Compound; Symmetry; Case; Functional; Isotropic part of the surface stress tensor (positive for tension) [N/m]
Ba2Pt2Ag (101) surface; Immm; terminated by half a plane of Ag over Ba; r²SCAN; 1.4
HgSnS (100) surface; P21/m; terminated by Hg over Sn; r²SCAN+rVV10; 0.5
HoPdGa (001) surface; Pnma; terminated by Ho over Pd; r²SCAN; 1.8
Ba2AgSi3 (010) surface; Fddd; terminated by Ag (out of AgSi2) over Si, 2 Si (out of AgSi2), 4 Ba, AgSi2, Si, Si, AgSi2 and 4 Ba; r²SCAN; 0.3
Cu2NiF5 (100) surface; Cmcm; terminated by Cu2NiF5 over Cu2NiF5; r²SCAN; 1.0
SrIr (010) surface; Cmcm; terminated by Sr over Ir; r²SCAN; 1.4
cubic Laves phase HoIr2 (111) surface; -; terminated by half a plane of Ir over Ho; r²SCAN; 3.2
TiNb4; Fmmm; (111) surface, ending in Nb over Nb and Ti; r²SCAN; 1.4
Ag2Sn3Se4; C2/m; (110) surface, ending in half a plane of Sn over Se; r²SCAN+rVV10; 0.0
CsCl-type TiCo (110) surface; -; terminated by TiCo over TiCo; r²SCAN; 3.0
Rb4B9S9 (001) surface; P-1; terminated by Rb over S; r²SCAN; -0.1
Ge2SbS3; P21/m; (10-1) surface, ending in S over 2 S; r²SCAN+rVV10; 0.2